{"compound": "O vacancy with added F near the interface of amorphous Al2O3 on monolayer WSe2", "system": "1.7 Å into the amorphous Al2O3 from interface 1", "method": "HSE06+D3(BJ)", "remark": "one site in one model; not checked against measurements", "binding energy (positive if bound) relative to interstitial F 4.1 Å into the amorphous Al2O3 (Fermi level at mid-gap of monolayer WSe2) [eV]": 2.47}